DFT results

compound, space group, case, method, remark, result
uncovered (0001) face of cobalt, -, "band of the twist of CH2 bonded to C and S (mixed with the rock of CH3 bonded to C; the higher in wavenumber of 2 such; one mode per cell) at the reacting site after the step EtSH → SEt* + H* (EtSH dissociates at a bond to H), A_cell = 0.8 nm²", rev-vdW-DF2, not checked against measurements; the product may have lower forms, out-of-plane IR intensity per cell 0.0 km/mol
bixbyite indium sesquioxide, -, "Co(In), charge +1, spin 1/2, on the In site with 6 O at a mean 2.18 Å, about S6 symmetry, nucleus: In with 6 O at 2.11 to 2.22 Å, 3.82 Å from the atom with the most spin, mean of 6 alike", DD-PBE0 on HSE06 geometries, -, e²Qq/h of ¹¹⁵In -146 MHz; N↑ − N↓ in the atom's Voronoi cell 0.001 electrons
"Si0.5Ge0.5(100)-(2×1), with one H on each dimer atom", -, "etch step (*Ge)(*GeH)(*Si)SiF + HF(g) → (*Ge)(*Si)SiF2 + *GeH2 (HF breaking the Si-Ge dimer bond), at a site where one Si atom starts bonded to F at 1.61, Si at 2.36, Ge at 2.39, Ge at 2.45 Å, 1.22 nm² cell", ωB97M-V//r²SCAN+rVV10, not checked against measurements; one random arrangement of the alloy, binding energy of the reactant on the surface before reaction (negative if bound) -0.38 eV; reaction energy from the separated reactants to the product -1.57 eV
sinoite (disilicon dinitride oxide), -, "nearest-neighbor V(O)–C(N) pair, charge +2, spin 1/2, about C1 symmetry, nucleus: Si with 1 O at 1.61 Å, 2 N at 1.70 to 1.75 Å and 1 C at 1.80 Å, 1.8 Å from the atom with the most spin", HSE06, the isotropic part lacks core polarization, isotropic ²⁹Si hyperfine parameter A_iso 34.8 MHz; ²⁹Si anisotropic hyperfine parameter b (with A∥ = a + 2b) -1.37 MHz
low quartz (silicon dioxide), -, "Cr(Si), spin state with total moment 1 μB for defect charge +1 and 2 μB for defect charge 0", DD-r²SCAN, such values missed their lab check, full width at half maximum of the emission band at 0 K for electron capture at charge +1 0.74 eV; PL band width W(0 K) for hole capture by the 0 state 0.70 eV
pair of adjacent Se vacancies in the same plane of a freestanding puckered GeSe monolayer, -, -, r²SCAN+rVV10, the same atoms are lower as another defect; not checked against measurements, "E_bind (neutral defects, positive if bound) 0.54 eV"
amorphous InGaZnO_x (In/Ga/Zn molar ratio 4/1/1), -, "O atom (bonded to 2 In and 2 Ga; 2.92 Å from the defect) at an O vacancy holding one H (charge -1; as H on metal; the missing O was bonded to 2 In and 2 Ga; nearest metals Ga at 1.8 Å, Ga at 2.2 Å, In at 2.3 Å, In at 2.3 Å and Ga at 3.4 Å)", HSE06 on r²SCAN geometries, "such values missed their lab check; a learned potential made the glass; the structure isn't a minimum in HSE06; it may ionize in a larger cell; metals trap two of the electrons, and in HSE06 such forms are almost never as stable as charge +1", ¹⁷O quadrupolar coupling constant C_Q 4.31 MHz
S-site Ag in free-standing 2H-WS2 single layer, -, -, r²SCAN+rVV10, -, preferred charge state when the Fermi level lies at the middle of the band gap 0.00 e
gaseous ZnEt(OiPr)⁺, -, "doublet, cation of: ethyl(isopropoxo)zinc", ωB97X-D3(BJ), -, distance between the central Zn atom and a coordinating C atom 1.930 Å; Zn–O interatomic distance 1.942 Å; θ(C–Zn–O) 180 °
the gas-phase reaction VCl3(NH2) → VCl3 + NH2, -, -, ωB97M-V//PBE0-D3(BJ), "not checked against measurements; unsure, as CCSD(T) disagrees", BDE at 298 K 266.7 kJ/mol; Gibbs free energy of reaction at 298 K and 1 bar 222 kJ/mol; Gibbs free energy of reaction at 500 K and 1 bar 191 kJ/mol; Gibbs free energy of reaction at 700 K and 1 bar 162 kJ/mol
hydroxylated m-ZrO2(-111) at a bridging OH coverage of 4.5 nm⁻², -, "surface Zr atom (bonded to 6 O, and to O of the adsorbate; 1.6 Å below the adsorbate-free surface's top heavy atom; one of 2 alike) beside intact adsorbed HCOOH, adsorbed at an areal density of 0.75/nm²", r²SCAN on r²SCAN+rVV10 geometries, "at best metastable, as a reacted form is lower; a bond of the surface opens", "net Bader charge of the zirconium atom in the ground state 2.63 e; Bader charge on core-ionised Zr, counting the hole's positive charge 2.67 e"
substrate-free film of 6 cation layers cut parallel to (10-10) from a wurtzite-type GaN crystal (P63mc), -, 2 adsorbed NH3 per face in a 2×1 cell (33 Å²), r²SCAN+rVV10, not checked against measurements, in-plane surface stress τ in the direction of the 6.37 Å cell vector (positive in tension) -0.27 N/m; surface stress in the in-plane direction orthogonal to the 6.37 Å edge of the surface cell (positive values tensile) -0.13 N/m; absolute shear surface stress along the 6.37 Å lattice vector 0.00 N/m
"atomic H adsorbed on Si(111), with one F on each top Si atom", -, coverage 0.87 per nm², r²SCAN+rVV10, an idealized termination; a bond of the surface opens, "E_def(surface) 2.06 eV; interaction term of the adsorption energy, with adsorbate and surface in their deformed geometries -3.06 eV; non-local dispersion part of the adsorption energy -0.04 eV; change in vibrational zero-point energy (ZPE) due to adsorption 0.21 eV; highest harmonic vibrational frequency of the adsorbate 2128 cm-1"
aqueous Ge-Si scission with HF2⁻ as the etching species (GeH(SiH3)2-SiH3 cluster for SiGe), -, "explicit solvation by 3 extra waters, 1 molar etchant, direct channel, not via an adduct", ωB97M-V/SMD//B3LYP-D4, this method missed its lab check; the change with temperature is unreliable; ωB97M-V's barriers for Ge and SiGe are far above those from measured etch rates, Gibbs energy of activation at 80 °C taken as the largest increase from the reactants or any preceding minimum 176.4 kJ/mol; log10 of the reaction rate per bond in 1/s from the Eyring equation at 80 °C with 1 M etchant -13.2
silicon carbodiimide nitride (Si2CN4), Aea2, "P(N), Wyckoff 8b site, 1-fold coordinated by C, mean neighbour distance 1.21 Å", DD-RSH-CAM, this charge state isn't settled, "d_NN(P–C) at q = +2 1.77 Å; distance of the P atom from the lattice site, charge +2 1.38 Å; d_NN(P–C) at q = +1 1.69 Å; distance of the P atom from the lattice site, charge +1 1.02 Å; d_NN(P–C) at q = 0 1.66 Å; distance of the P atom from the lattice site, charge 0 0.96 Å"
"NH2/NH3-terminated AlN(0001), with NH2 on 3/4 and NH3 on 1/4 of the topmost Al atoms", -, "reaction Ru(tmm)(CO)3 → Ru(tmm)(CO)2* + CO (Ru(tmm)(CO)3 = tricarbonyl(trimethylenemethane)ruthenium), lateral cell area 1.00 nm², under 10 Pa of gas", transition-state theory on optB88-vdW//r²SCAN+rVV10, not checked against measurements; the polar slab has an unscreened field, "E_a,des of the gaseous product at 250 °C (Arrhenius) 0.14 eV; log10 of the rate coefficient for desorption of the gaseous product in s⁻¹ at 250 °C 12.2"
Langmuir–Hinshelwood reaction between Mo(NH)F* and H* giving Mo(NH)* and HF* on Mo/N-terminated beta-Mo2N(001), -, -, r²SCAN+rVV10//rev-vdW-DF2, "the same calculation in rev-vdW-DF2 missed its lab check; the barrier may be far too high, as the path may not begin at the reactant's lowest pose", activation energy relative to the separately adsorbed reactants 2.94 eV
orthorhombic Pca2_1 ZrO2 with Y and Ga on 3.12% and 3.12% of the cation sites and compensating V_O on 1.56% of the O sites, -, "zero stress, single Zr30YGaO63 SQS, lowest-energy unconstrained switching path found, 32 f.u. reversed", GGA-PBEsol, not checked against measurements; its saddle is one of uniform reversal, activation barrier for ferroelectric switching 23.4 meV per formula unit
clean (110) facet of W, -, "reaction SiH3(NiPr2) → SiH3* + NiPr2* (SiH3(NiPr2) = (diisopropylamino)silane) at a full inhibitor layer of butanethiol (bound by BuSH → C4H9* + S* + ½ H2; 2.7 per nm²), slab cell with a surface area of 1.48 nm²", r²SCAN+rVV10, "not checked against measurements; the inhibitors move aside, over an unknown barrier", "reaction energy with the products still adsorbed, referenced to the separated reactants 0.30 eV"
Ruddlesden-Popper Sr2TiO4, -, "(001) film at -0.5% biaxial strain, space group I4/mmm", LDA, not checked against measurements, theoretical band-gap energy 2.0 eV
"Ir single atom on free-standing 1L h-BN with a four-atom vacancy cluster (one N plus three neighbours) terminated by 6 H, one per rim atom", -, -, RPBE on r²SCAN+rVV10 geometries, not checked against measurements, activation energy for penetration of the sheet from the site where it lands 0.89 eV
carbon adatom layer on the aluminum-terminated Al3Ti(110) surface, -, lateral cell area: 1.4 nm², rev-vdW-DF2, not checked against measurements; the surface itself rearranges; at best metastable in rev-vdW-DF2; lies above a mixture of thinner and denser layers in rev-vdW-DF2, "integral formation energy per adsorbate at 6.4 nm⁻², CH4(g)/H2(g) references 1.90 eV"
rearranged OH-terminated amorphous InGaZnO4 after adsorption of 6.9 HF/nm², -, A = 1.16 nm² per surface cell, HSE06//r²SCAN+rVV10, "a rebuilt layer, which a real surface needn't reach; one patch of a glass that a learned potential made", "valence band maximum of the slab's upper half relative to vacuum -7.95 eV; lowest empty level of the top half of the slab, measured from vacuum -4.36 eV"
"(Sc, Ta) co-doped anatase TiO2 (1 Sc_Ti + 1 Ta_Ti in 16 f.u.)", -, "most stable arrangement identified, unstressed, Pmm2 (No. 25)", HSE06 on r²SCAN+rVV10 geometries, not checked against measurements, theoretical band-gap energy 3.7 eV
HfZrO4, Pc, "La on Hf's site, polar orthorhombic phase, Hf and Zr in alternate (001) planes, charge +1, spin 1, about C1 symmetry, nucleus: Zr with 7 O at 2.03 to 2.28 Å, 7.62 Å from the atom with the most spin", HSE06, "a lower, rearranged state exists; the defect's images may have set the spin's place; the isotropic part lacks core polarization", axial hyperfine parameter b of ⁹¹Zr (defined by A∥ = a + 2b) -2.78 MHz
amorphous Al2O3 surface bearing 7.2 OH groups per nm², -, "MoO2Cl2 adsorbed on a full inhibitor layer of isopropanol (bound by iPrOH + OH* → C3H7O* + H2O; 3.6 per nm²), less one molecule per cell,, slab cell with a surface area of 1.11 nm²", transition-state theory on optB88-vdW//r²SCAN+rVV10, not checked against measurements; one patch of a glass that a learned potential made; the slab has a lower form; with estimated vibrations, Arrhenius E_des for intact molecular desorption at 400 °C 1.25 eV; log10 of the rate coefficient for molecular desorption in s⁻¹ at 250 °C 5.9; log10 of the rate coefficient for molecular desorption in s⁻¹ at 400 °C 8.6; log10 of the rate coefficient for molecular desorption in s⁻¹ at 550 °C 10.3
Sn atom dissolved interstitially in amorphous AlN, -, "in charge state +2, E_F = (E_VBM + E_CBM)/2, averaged over the most favourable site per cell", r²SCAN, not checked against measurements; a learned potential made the glass; the glass settled further in some cells, dissolution energy relative to bulk Sn 2.99 eV; solution energy relative to a free Sn atom -0.14 eV
amorphous Ga-Zn oxide (Ga:Zn = 1:1), -, "O atom (bonded to 2 Ga and 1 Zn at 1.79 to 2.37 Å), defect-free, quenched sample 1", LAK on r²SCAN geometries, such values missed their lab check; a learned potential made the glass, ¹⁷O quadrupolar coupling constant C_Q 3.81 MHz
clean TiN (100) facet, -, "bis(cyclopentadienyl)ruthenium adsorbed on a full inhibitor layer of butanal (bound by butanal → C4H7O* + ½ H2; 5.6 per nm²), less one molecule per cell,, lateral cell area 1.78 nm², under 10 Pa of gas", transition-state theory on rev-vdW-DF2//r²SCAN+rVV10, not checked against measurements; with estimated vibrations, "log10 of the equilibrium fractional coverage by the intact molecule at 250 °C, ignoring reactions -8.6"
"one O2 molecule on free-standing nanoporous graphene (one C6 ring removed, 6 pore-edge C atoms replaced by O)", -, in its physisorption well on the way out, RPBE-D3(0) on r²SCAN+rVV10 geometries, -, net spin moment 2 μB
"La-doped Pca21 HfO2 (La_Hf + V_O pair at a head-to-tail 90° DW, wall plane (011))", -, "a twin that exchanges b and c, by the operation (a,c,b), charge +1, defect at (0.5, 0, 0.5) and (0.25, -0.25, 0.75) of the non-polar parent's cell, 3-fold O site, one defect per 74 Å² of wall", r²SCAN on r²SCAN+rVV10 geometries, "not checked against measurements; the periodic cell distorts the wall's potential step; the wall slides freely from some places; uncorrected for its images' field, which can attract the wall", "binding energy between defect and domain wall, E_b > 0 for attraction 0.855 eV"
"hexafluoroacetylacetone (enol) adsorbed on fluorinated monoclinic HfO2(001), with 7.6 bridging F per nm²", -, "coverage 0.95 per nm², reacted: split into C5HO2F6 (on Hf) and H (on O), 1 O-H bond opened", ωB97M-V//r²SCAN+rVV10, "not checked against measurements; one of several forms of this termination; the surface is metastable, as it has a lower form; other products may be lower", energy change on reactive adsorption of the gas-phase molecule (negative if exothermic) -1.85 eV